Calculated properties

formula; space group; system; theory; remark; result
La2Au3Al4Ge; P-4m2; La_i^×, 30-site supercell, all Δμ = 0 relative to the elemental phases; DFT-HSE06; doubtful: it includes the strain energy of another functional's geometry; E_f 3.4 eV
rock-salt ThN; Fm-3m; (001) surface, 12.8 Å film; DFT-HSE06; -; theoretical bandgap 0.0 eV
CuCd2AlS4; I-4; -; DFT-PBEsol; -; Debye temperature derived from elastic moduli 288.4 K
(100) Ba2InO3F surface; P4/nmm; 8.3 Å thin film; DFT-r2SCAN; -; ionization energy 4.3 eV